Computed values

Compound	System	Method	Remark	Result
reaction TiCpCl2* → TiCl2* + (Cp)* on N/Ti-terminated TiN(100)	-	optB88-vdW//rev-vdW-DF2	this method puts whole depositions too far uphill	energy of reaction with all species adsorbed separately 0.97 eV
AlF* → Al* + F* on Al-terminated Al₃Ta(110)	-	RPBE//rev-vdW-DF2	this method puts whole depositions too far uphill	energy of reaction with all species adsorbed separately -0.07 eV
the reaction Cu(hfac)2* → Cu(CF3C(O)CC(CF3)O)(hfac)* + H* on Cu(111)	hfac: hexafluoroacetylacetonate	r2SCAN+rVV10//rev-vdW-DF2	this method puts whole depositions too far uphill	energy of reaction with all species adsorbed separately 0.08 eV
loss of one Br atom from adsorbed AlBr₂ to the W(110) surface, leaving AlBr* and Br*	-	r2SCAN+rVV10//rev-vdW-DF2	this method puts whole depositions too far uphill; a bond is so stretched that an adsorbate may be little more than its pieces	energy of reaction with all species adsorbed separately -0.42 eV
clean Ru(0001)	reaction Hf(NMe2)4 → Hf(NMe2)4* (between the inhibitors; Hf(NMe2)4 = tetrakis(dimethylamido)hafnium) at a full inhibitor layer of 1,2,4-triazole (bound by triazole → C2H3N3*; 3.8 per nm²), less one molecule per cell,, 1.57 nm² surface unit cell	optB88-vdW//r2SCAN+rVV10	not checked against measurements; the inhibitors move aside, over an unknown barrier	reaction energy from the separated reactants to the adsorbed products -1.46 eV
the reaction SiH2F2* → SiH2F* + F* on Si-terminated CoSi2(111)	-	r2SCAN+rVV10//rev-vdW-DF2	not checked against measurements	energy of reaction with all species adsorbed separately -0.56 eV
splitting of AlH(N(CH₃)₃)* into AlH* and N(CH₃)₃* on the Al/Co termination of CoAl(110)	-	optB88-vdW//rev-vdW-DF2	this method puts whole depositions too far uphill	energy of reaction with all species adsorbed separately 0.42 eV
MoF₅* + B* → MoF₄* + BF* on Mo(110) (23.2 B/nm² precoverage)	1.12 nm² surface supercell	RPBE//rev-vdW-DF2	this method puts whole depositions too far uphill; a ligand has nearly left the adsorbed molecule; an adsorbed state may be short-lived	energy of reaction with all species adsorbed separately -1.41 eV
the reaction Nb(CO)4* → Nb(CO)3* + CO* on Si-terminated NbSi2(10-12)	-	optB88-vdW//rev-vdW-DF2	this method puts whole depositions too far uphill; the surface itself rearranges	energy of reaction with all species adsorbed separately -0.33 eV
N(CH₃)₂ ligand dissociation on Al/Sc-terminated Al₃Sc(111) (Al(N(CH₃)₂)Cl* → AlCl* + N(CH₃)₂*)	-	rev-vdW-DF2	this method puts whole depositions too far uphill	energy of reaction with all species adsorbed separately 0.37 eV
H-covered Si(110)	reaction H* + H* → H2(g) (recombinative desorption) at two bonded surface atoms (Ge-H and Ge-H), 1.25 nm² cell	HSE06-D3(BJ)//r2SCAN+rVV10 with a CCSD(T) cluster correction	not checked against measurements; other bonds change too; the surface rearranged as it relaxed	overall reaction energy, products separated 1.59 eV; reaction energy with products still adsorbed 1.52 eV; energy required to desorb the gaseous product 0.06 eV
hydroxylated m-HfO₂(1̄11) (2.3 terminal OH nm⁻², 2.3 bridging OH nm⁻²)	reaction O-H* + HfI4 → O-HfI3* + HI (first ligand exchange), surface cell area 1.31 nm²	rev-vdW-DF2//r2SCAN+rVV10	not checked against measurements	net reaction energy including product desorption, from separated reactants to separated products -1.28 eV; reaction energy at the most stable site found, from separated reactants to separated products -1.75 eV; E_rxn with the gaseous product still adsorbed, relative to the separated reactants -1.87 eV; energy required to desorb the gaseous product 0.60 eV